Simulation summary

At the HSE06 level, Cd8Te3Se4S (No. 8) shows an average electron effective mass of 0.11 m_e.

At the LAK level, K2TlBr3 (No. 71) (remark: doubtful) shows an average electron effective mass of 0.57 m_e.

According to PBEsol, Pb3S2Te (C2/c) (remark: doubtful) has an average electron effective mass of 0.13 m_e.

At the BLYP level, RbMnCl3 (No. 127) (remark: not the ground state) shows an average electron effective mass of 1.61 m_e.